Calculated properties

r²SCAN gives Sr$_{2}$GePtO$_{6}$ (space group Fm$\bar{3}$m) a volume of 12 Å³/atom.
HSE06 gives Na₂TlPSe₄ (space group I4̄2m, no. 121) a volume of 29 Å³/atom.